Compound; Case; Theory; Remark; Segregation energy from the same defect in bulk TiSi2 (negative if bound) [eV]
diffusion of the pair of substitutional Cl and a vacancy on Ti sites along the (011) twin boundary in C54 TiSi2; a < b < c; PBEsol; "not checked against measurements; the defect's lowest form includes an antisite, and might come apart"; -0.76
diffusion of the interstitial H along the coherent interface of C54 TiSi2(001) with O-terminated α-quartz SiO2(0001); matched at 1:1 surface cells, rotated by 0.1°, SiO2 strained by -2.9% and -3.4%, with a the shortest axis and c the longest; PBEsol; "the same calculation in r2SCAN missed its lab check; an idealized interface"; -0.39